Task: estimate the PBEsol result for a neutral P vacancy (VP) in Ta$_2$AsP [P$\bar{6}$m2] (supercell size: 36 atoms).
Answer: mean radial displacement of the defect's first coordination shell (positive outward) 0.000 Å and displacement d$_{max}$ of the most displaced host atom 0.030 Å

Task: estimate the PBEsol result for a neutral N vacancy (VN) (next to 3 Hf and 3 Ti) in Hf$_2$TiN$_3$ [P$\bar{3}$m1] (supercell size: 24 atoms).
Answer: mean radial displacement of the defect's first coordination shell (positive outward) 0.052 Å and displacement d$_{max}$ of the most displaced host atom 0.083 Å

Task: estimate the PBEsol result for a neutral N vacancy (VN) (site 2 of 2) in Ti$_5$CN$_4$ [R$\bar{3}$m] (supercell size: 40 atoms).
Answer: mean radial displacement of the defect's first coordination shell (positive outward) 0.067 Å and displacement d$_{max}$ of the most displaced host atom 0.067 Å

Task: estimate the r²SCAN+D3(BJ) result for a neutral Mo vacancy (VMo) (next to 6 Se) in W$_2$Mo$_2$SSe$_7$ [Pm] (supercell size: 24 atoms).
Answer: mean radial displacement of the defect's first coordination shell (positive outward) 0.001 Å and displacement d$_{max}$ of the most displaced host atom 0.465 Å